crystal  space group  case  theory  result
GaNb₂Sb₃  No. 115  -  HSE  density of states N(E) averaged over approximately EF ± 0.2 eV 0.214 states/eV per atom; Voigt–Reuss–Hill shear modulus 90.97 GPa; aggregate Young's modulus Y (VRH) 221.2 GPa; elastic stiffness c11 226.6 GPa; elastic stiffness c12 84.79 GPa; elastic stiffness c13 61.39 GPa
GaCoLa₂Sb  No. 123  -  r2SCAN+rVV10  density of states N(E) averaged over approximately EF ± 0.2 eV 0.421 states/eV per atom
PbMgCa  No. 129  P = 2 GPa  r²SCAN  density of states N(E) averaged over approximately EF ± 0.2 eV 0.086 states/eV per atom
PdSrP  No. 109  uniaxially strained by -1.5% along [100]  SG4  density of states N(E) averaged over approximately EF ± 0.2 eV 0.416 states/eV per atom; strain energy Es 1.433 meV atom⁻¹; tension-positive uniaxial stress -1.408 GPa
Sn₂InCuBa  No. 44  -  GAM  density of states N(E) averaged over approximately EF ± 0.2 eV 0.332 states/eV per atom
AgLaY  Cmcm  -  r²SCAN  density of states N(E) averaged over approximately EF ± 0.2 eV 0.985 states/eV per atom
VAg3  Pm-3m  on the lattice of VPd3  r²SCAN  density of states N(E) averaged over approximately EF ± 0.2 eV 0.466 states/eV per atom; Fermi velocity averaged over the Fermi surface 4.170 10⁵ m/s; DOS spin polarization near EF 8.76 %; largest local spin magnetic moment μ_spin 2.814 μ_B
Pt₂Mg₂Ca  No. 139  -  r²SCAN  density of states N(E) averaged over approximately EF ± 0.2 eV 0.339 states/eV per atom; intraband plasma frequency ωp (isotropic average) 5.418 eV; ab-plane unscreened plasma frequency 4.390 eV; Drude plasma energy ħω_p along the c axis 7.037 eV; orientation-averaged ρλ product 14.66 10⁻¹⁶ Ω m²; basal-plane ρλ 21.97 10⁻¹⁶ Ω m²
TaRu2Cu  Fm-3m  on the lattice of TaRu2Al  r²SCAN  density of states N(E) averaged over approximately EF ± 0.2 eV 1.321 states/eV per atom; Fermi velocity averaged over the Fermi surface 2.869 10⁵ m/s; intraband plasma frequency ωp (isotropic average) 5.330 eV; orientation-averaged ρλ product 6.585 10⁻¹⁶ Ω m²
ReB2-type ruthenium diboride  No. 194  -  r2SCAN+SOC  density of states N(E) averaged over approximately EF ± 0.2 eV 0.339 states/eV per atom
Ca2In  I4/mmm  -  OFR2  density of states N(E) averaged over approximately EF ± 0.2 eV 0.635 states/eV per atom; Fermi velocity averaged over the Fermi surface 5.876 10⁵ m/s
InBSb2  P-4m2  -2% uniaxial strain along [100]  HSE12s  density of states N(E) averaged over approximately EF ± 0.2 eV 0.044 states/eV per atom; strain energy Es 3.286 meV atom⁻¹; tension-positive uniaxial stress -2.065 GPa
IrCr₂  No. 63  strained +2.25% in shear between [100] and [010]  r2SCAN+rVV10+SOC  density of states N(E) averaged over approximately EF ± 0.2 eV 1.033 states/eV per atom; strain energy Es 2.946 meV atom⁻¹; shearing stress 3.370 GPa
In₃BiTe₆  No. 160  -  TASK  density of states N(E) averaged over approximately EF ± 0.2 eV 0.128 states/eV per atom
Pd4NiAu  P4/mmm  -  r2SCAN-L  density of states N(E) averaged over approximately EF ± 0.2 eV 0.908 states/eV per atom; DOS spin polarization near EF -46.58 %; largest local spin magnetic moment μ_spin 0.996 μ_B
SnSc₄N₂S  No. 187  -  AM05  density of states N(E) averaged over approximately EF ± 0.2 eV 0.344 states/eV per atom